| Compound | Space group | System | Theory | Remark | Result |
|---|---|---|---|---|---|
| Hf2PdNiSi4 | Pm | neutral Pd-on-Si antisite (site 3 of 4), 32-atom cell | r²SCAN | - | DOS near E_F (about ±0.4 eV) 0.450 states/eV per atom |
| Sn2Ge5C | Pm | - | r²SCAN | - | DOS near E_F (about ±0.4 eV) 0.136 states/eV per atom |
| TiNi2Al | P63/mmc | neutral Ti-on-Ni antisite, 32-atom cell | GGA-PBEsol | - | DOS near E_F (about ±0.4 eV) 0.725 states/eV per atom |
| WVS2Se2 | P1 | - | r²SCAN+SOC | - | DOS near E_F (about ±0.4 eV) 0.495 states/eV per atom |
| Ca2CdHgGe2 | P-4m2 | - | GGA-PBEsol | - | DOS near E_F (about ±0.4 eV) 0.299 states/eV per atom; excess enthalpy over a mechanical mixture of P4/nmm CaHgGe and P4/nmm CaCdGe -4.587 meV per atom |
| TaNbW2 | P4/mmm | Ti substituting for Nb, 1 in 8 | r²SCAN+SOC | - | DOS near E_F (about ±0.4 eV) 0.806 states/eV per atom |
| 6R-tantalum disulphide | - | Ge_Ta center (site 2 of 2), 1 of 8 replaced | HSE06+D3(BJ) | - | DOS near E_F (about ±0.4 eV) 0.283 states/eV per atom |
| SnGe11 | Pm | Sb_Ge center (site 1 of 11), 1 of 44 replaced | r²SCAN+SOC | doubtful | DOS near E_F (about ±0.4 eV) 0.105 states/eV per atom |